Calculated properties

Crystal; Symmetry; Functional; Result
Y2Ni6Ga; C2/m, #12; r2SCAN meta-GGA; resistivity times mean free path along worst axis 22.4 ×10⁻¹⁶ Ω m²
Ti2PtC; R-3m, #166; r2SCAN meta-GGA; "permittivity at 633 nm (ε1) 4.6; permittivity at 633 nm (ε2) 11"